We ran r²SCAN+rVV10 on C8H18N2NiP2S2 in No. 14 and found that its electrons per atom (filled shells, N 2p) is 3.8, its band centre from the valence band top (filled shells, N 2p) is -4.95 eV, its electrons per atom (filled shells, H 1s) is 0.6, its band centre from the valence band top (filled shells, H 1s) is -5.89 eV, its electrons per atom (filled shells, Ni 3d) is 8.7 and its band centre from the valence band top (filled shells, Ni 3d) is -1.50 eV.

When CrFe2Ni6 in No. 69 is calculated with r²SCAN, the electrons per atom (filled shells, Cr 3d) is 5.1, the band centre from the Fermi level (filled shells, Cr 3d) is -2.80 eV, the electrons per atom (filled shells, Fe 3d) is 6.6, the band centre from the Fermi level (filled shells, Fe 3d) is -3.40 eV, the electrons per atom (filled shells, Ni 3d) is 8.8 and the band centre from the Fermi level (filled shells, Ni 3d) is -2.25 eV.

When Sr2RhAuIn4 in Amm2 is calculated with r²SCAN, the electrons per atom (filled shells, In 5p) is 2.3 and the band centre from the Fermi level (filled shells, In 5p) is -2.58 eV.

We ran r²SCAN on ScTiSnN in No. 186 and found that its electrons per atom (filled shells, Sc 3d) is 1.8, its band centre from the Fermi level (filled shells, Sc 3d) is -2.89 eV, its electrons per atom (filled shells, Ti 3d) is 2.7, its band centre from the Fermi level (filled shells, Ti 3d) is -2.58 eV, its electrons per atom (filled shells, Sn 5s) is 1.5 and its band centre from the Fermi level (filled shells, Sn 5s) is -7.85 eV.

We ran r²SCAN on monoclinic cesium hydrogen sulfate and found that its electrons per atom (filled shells, O 2p) is 4.9 and its band centre from the valence band top (filled shells, O 2p) is -2.71 eV.

When Ba5In5Si in No. 187 is calculated with r²SCAN, the electrons per atom (filled shells, Si 3p) is 4.0 and the band centre from the Fermi level (filled shells, Si 3p) is -0.71 eV.

We ran r²SCAN on spinel CuFeCr4S8 and found that its electrons per atom (filled shells, Cu 3d) is 9.7, its band centre from the valence band top (filled shells, Cu 3d) is -1.87 eV, its electrons per atom (filled shells, Fe 3d) is 6.2, its band centre from the valence band top (filled shells, Fe 3d) is -4.22 eV, its electrons per atom (filled shells, Cr 3d) is 4.7 and its band centre from the valence band top (filled shells, Cr 3d) is -2.41 eV.

When Gd4Ni6Al23 in No. 12 is calculated with r²SCAN, the electrons per atom (filled shells, Gd 5d) is 2.6, the band centre from the Fermi level (filled shells, Gd 5d) is -2.53 eV, the electrons per atom (filled shells, Gd 4f) is 7.0, the band centre from the Fermi level (filled shells, Gd 4f) is -5.10 eV, the electrons per atom (filled shells, Ni 3d) is 8.9 and the band centre from the Fermi level (filled shells, Ni 3d) is -2.76 eV.

When Na4SnO3 in Cc is calculated with r²SCAN, the electrons per atom (filled shells, Sn 5s) is 1.2, the band centre from the valence band top (filled shells, Sn 5s) is -5.13 eV, the electrons per atom (filled shells, Sn 5p) is 1.6, the band centre from the valence band top (filled shells, Sn 5p) is -2.54 eV, the electrons per atom (filled shells, O 2p) is 5.2 and the band centre from the valence band top (filled shells, O 2p) is -2.07 eV.

We ran r²SCAN on Pr2BiO2 in No. 139 and found that its electrons per atom (filled shells, Pr 5d) is 1.4, its band centre from the Fermi level (filled shells, Pr 5d) is -4.00 eV, its electrons per atom (filled shells, Bi 6s) is 1.8, its band centre from the Fermi level (filled shells, Bi 6s) is -10.36 eV, its electrons per atom (filled shells, Bi 6p) is 3.8 and its band centre from the Fermi level (filled shells, Bi 6p) is -1.66 eV.

We ran r²SCAN on LaAl(PO4)2 in No. 147 and found that its electrons per atom (filled shells, P 3p) is 1.0, its band centre from the valence band top (filled shells, P 3p) is -5.02 eV, its electrons per atom (filled shells, O 2p) is 5.0 and its band centre from the valence band top (filled shells, O 2p) is -2.64 eV.

We ran r²SCAN on BaPb(SO4)2 in No. 26 and found that its electrons per atom (filled shells, S 3p) is 1.2, its band centre from the valence band top (filled shells, S 3p) is -5.83 eV, its electrons per atom (filled shells, O 2p) is 4.9 and its band centre from the valence band top (filled shells, O 2p) is -2.62 eV.

When CaPaF6 in No. 225 is calculated with r²SCAN, the electrons per atom (filled shells, Pa 6d) is 1.1, the band centre from the valence band top (filled shells, Pa 6d) is -7.19 eV, the electrons per atom (filled shells, Pa 5f) is 1.7, the band centre from the valence band top (filled shells, Pa 5f) is -2.57 eV, the electrons per atom (filled shells, F 2p) is 5.5 and the band centre from the valence band top (filled shells, F 2p) is -6.52 eV.

When Y2Ru2B2C in No. 12 is calculated with r²SCAN, the electrons per atom (filled shells, C 2p) is 3.1 and the band centre from the Fermi level (filled shells, C 2p) is -4.34 eV.

When CrMnCoSi in No. 216 is calculated with r²SCAN, the electrons per atom (filled shells, Si 3p) is 3.2 and the band centre from the Fermi level (filled shells, Si 3p) is -4.59 eV.

When InNpBr4 in C2/c is calculated with r²SCAN+U, the electrons per atom (filled shells, In 5s) is 1.9, the band centre from the valence band top (filled shells, In 5s) is -2.30 eV, the electrons per atom (filled shells, In 5p) is 0.8, the electrons per atom (filled shells, Np 6d) is 1.7, the electrons per atom (filled shells, Np 5f) is 4.2 and the band centre from the valence band top (filled shells, Np 5f) is -0.44 eV.

We ran r²SCAN+rVV10 on Rb2TmBiS4 in No. 10 and found that its electrons per atom (filled shells, S 3p) is 4.9 and its band centre from the valence band top (filled shells, S 3p) is -1.81 eV.

We ran r²SCAN+rVV10 on SrAt3 in P21/m and found that its electrons per atom (filled shells, At 6p) is 5.4 and its band centre from the Fermi level (filled shells, At 6p) is -2.48 eV.

When KAuCl2 in No. 166 is calculated with r²SCAN+rVV10, the electrons per atom (filled shells, K 3p) is 6.0, the band centre from the valence band top (filled shells, K 3p) is -11.83 eV, the electrons per atom (filled shells, Au 5d) is 9.6, the band centre from the valence band top (filled shells, Au 5d) is -1.23 eV, the electrons per atom (filled shells, Cl 3p) is 5.6 and the band centre from the valence band top (filled shells, Cl 3p) is -2.19 eV.

When Na4AgAuAs2 in No. 12 is calculated with r²SCAN, the electrons per atom (filled shells, As 4p) is 4.4 and the band centre from the valence band top (filled shells, As 4p) is -1.71 eV.

We ran r²SCAN on Zr2V3Ge4 in Pnma and found that its electrons per atom (filled shells, Ge 4p) is 3.0 and its band centre from the Fermi level (filled shells, Ge 4p) is -3.68 eV.

We ran r²SCAN on YSc3Al4 in No. 51 and found that its electrons per atom (filled shells, Y 4d) is 2.4, its band centre from the Fermi level (filled shells, Y 4d) is -2.09 eV, its electrons per atom (filled shells, Sc 3d) is 1.9, its band centre from the Fermi level (filled shells, Sc 3d) is -1.71 eV, its electrons per atom (filled shells, Al 3p) is 2.4 and its band centre from the Fermi level (filled shells, Al 3p) is -2.54 eV.

We ran r²SCAN+rVV10 on C18H12CuKN2O2 in P-1 and found that its electrons per atom (filled shells, K 3p) is 6.0, its band centre from the valence band top (filled shells, K 3p) is -13.60 eV, its electrons per atom (filled shells, Cu 3d) is 9.6, its band centre from the valence band top (filled shells, Cu 3d) is -0.89 eV, its electrons per atom (filled shells, C 2p) is 2.6 and its band centre from the valence band top (filled shells, C 2p) is -5.81 eV.

We ran r²SCAN on Li10B14O25Cl2 in No. 196 and found that its electrons per atom (filled shells, B 2p) is 1.1, its band centre from the valence band top (filled shells, B 2p) is -4.90 eV, its electrons per atom (filled shells, O 2p) is 5.0, its band centre from the valence band top (filled shells, O 2p) is -2.69 eV, its electrons per atom (filled shells, Cl 3p) is 5.7 and its band centre from the valence band top (filled shells, Cl 3p) is -1.29 eV.

We ran r²SCAN+rVV10 on La6As5Te in No. 12 and found that its electrons per atom (filled shells, La 5d) is 1.9, its electrons per atom (filled shells, La 4f) is 0.2, its band centre from the Fermi level (filled shells, La 4f) is -1.99 eV, its electrons per atom (filled shells, As 4s) is 1.5, its band centre from the Fermi level (filled shells, As 4s) is -10.24 eV and its electrons per atom (filled shells, As 4p) is 3.8.

When NiIr2Te4 in No. 227 is calculated with r²SCAN, the electrons per atom (filled shells, Ir 5d) is 8.0, the band centre from the Fermi level (filled shells, Ir 5d) is -3.03 eV, the electrons per atom (filled shells, Ni 3d) is 9.0, the band centre from the Fermi level (filled shells, Ni 3d) is -1.70 eV, the electrons per atom (filled shells, Te 5s) is 1.8 and the band centre from the Fermi level (filled shells, Te 5s) is -12.21 eV.

When Ac2ZnPtO6 in No. 14 is calculated with r²SCAN, the electrons per atom (filled shells, Zn 3d) is 9.9, the band centre from the valence band top (filled shells, Zn 3d) is -5.24 eV, the electrons per atom (filled shells, Pt 5d) is 7.6, the band centre from the valence band top (filled shells, Pt 5d) is -3.53 eV, the electrons per atom (filled shells, Ac 6d) is 1.1 and the band centre from the valence band top (filled shells, Ac 6d) is -3.31 eV.

We ran r²SCAN on CaAu2Ge2 in I4/mmm and found that its electrons per atom (filled shells, Au 5d) is 9.7, its band centre from the Fermi level (filled shells, Au 5d) is -5.15 eV, its electrons per atom (filled shells, Ge 4s) is 1.6, its band centre from the Fermi level (filled shells, Ge 4s) is -9.01 eV, its electrons per atom (filled shells, Ge 4p) is 3.3 and its band centre from the Fermi level (filled shells, Ge 4p) is -3.63 eV.

When Ti2MnNiIr2Ga2 in No. 115 is calculated with r²SCAN, the electrons per atom (filled shells, Ti 3d) is 2.9, the band centre from the Fermi level (filled shells, Ti 3d) is -2.63 eV, the electrons per atom (filled shells, Mn 3d) is 5.6, the band centre from the Fermi level (filled shells, Mn 3d) is -3.15 eV, the electrons per atom (filled shells, Ni 3d) is 8.8 and the band centre from the Fermi level (filled shells, Ni 3d) is -2.42 eV.

When AlSbO3 in No. 148 is calculated with r²SCAN+rVV10, the electrons per atom (filled shells, O 2p) is 5.1 and the band centre from the valence band top (filled shells, O 2p) is -3.41 eV.

We ran r²SCAN on Nb6Cr5Mn in No. 71 and found that its electrons per atom (filled shells, Nb 4d) is 4.2, its band centre from the Fermi level (filled shells, Nb 4d) is -2.22 eV, its electrons per atom (filled shells, Cr 3d) is 5.1, its band centre from the Fermi level (filled shells, Cr 3d) is -1.58 eV, its electrons per atom (filled shells, Mn 3d) is 5.9 and its band centre from the Fermi level (filled shells, Mn 3d) is -1.69 eV.

We ran r²SCAN on TaNb6W5 in Immm and found that its electrons per atom (filled shells, Ta 5d) is 3.9, its band centre from the Fermi level (filled shells, Ta 5d) is -1.78 eV, its electrons per atom (filled shells, Nb 4d) is 4.3, its band centre from the Fermi level (filled shells, Nb 4d) is -2.05 eV, its electrons per atom (filled shells, W 5d) is 4.9 and its band centre from the Fermi level (filled shells, W 5d) is -1.97 eV.